Crystal  Symmetry  System  Method  Electronic DOS in a window of about ±0.4 eV centered on the Fermi energy [states/eV per atom]
TaTiNbW4Cr  R-3m, No. 166  R-3m ordered phase, 100% dissimilar pairs  AM05  0.879